{"formula": "CO2", "sg": "Cmce", "case": "under 2 GPa", "xc": "r²SCAN+rVV10", "remark": "doubtful: the result may have an error that comes from the set-up or the analysis", "mean electron effective mass [m_e]": 0.95}